DFT results

O dangling bond (backed by three Hf) with added H near the interface of amorphous HfO2 on monolayer WS2, at a depth of 1.5 Å in amorphous HfO<sub>2</sub> from interface 2 by r2SCAN+rVV10 (remark: one site in one model; shallow levels aren't counted; a lower structure may be missing) -> stable charge across the gap of monolayer WS2 0.00 e